Simulation summary

We ran DFT-HSE06 on trigonal TaSi2C3 (P3m1, #156) (+1% uniaxial strain along [0001]) (remark: without LO-TO splitting) and found that its highest Γ-point phonon frequency is 803 cm-1.
When cubic SrAu4Sb (F-43m, #216) is calculated with DFT-PBEsol, the minimum optical phonon frequency ω_min at the Γ point (imaginary modes negative) is 32.30 cm-1, the electron-phonon mass enhancement parameter λ is 0.857 and the electronic MFP λe (T = 300 K) is 2.935 nm.
We ran DFT (LDA) on cubic Y2CuGa (Fm-3m, #225) and found that its minimum optical phonon frequency ω_min at the Γ point (imaginary modes negative) is 71.81 cm-1.
When orthorhombic MoTi3N4 (Pmmm, #47) is calculated with GFN1-xTB (tight binding), the atomic volume is 9 Å^3/atom.